crystal; space group; system; theory; remark; result
YInGaAlN₄; Pm, monoclinic; -; PBEsol; -; ΔEf -0.80 eV per atom
Sc₂AsTe; P6₃/mmc, hexagonal; (0001) in-plane biaxial strain of -1%; PET-OMat-S (machine-learned potential); -; lowest zone-center optical phonon frequency (negative if imaginary) 78.48 1/cm
intermetallic TaCr₂Mn; F-43m, cubic; -; AM05; -; "density of states within about 0.2 eV of the Fermi energy 0.690 states/eV per atom; average Fermi velocity 2.414 10⁵ m/s"
barium scandium oxide (Ba₃Sc₄O₉); R-3, rhombohedral; -; PBEsol; -; harmonic average of the effective mass of holes over crystal directions 1.212 m_0
intermetallic Zr₄PdAu; I422, tetragonal; in the unit cell of Zr₄PdCu; PBEsol; without LO-TO splitting; top zone-centre optical mode 279 1/cm
strontium magnesium bismuth hydride (SrMgBiH); P4/nmm, tetragonal; -; LDA; -; calculated bandgap 0.36 eV
ordered Hf₀.₅Ti₁.₅SiC₃; P3m1, trigonal; -; r²SCAN; -; harmonic average of the effective mass of holes over crystal directions 1.709 m_0
ordered WSi₀.₇₅Ge₁.₂₅; Imm2, orthorhombic; -; HSE06; -; ΔEf -0.08 eV per atom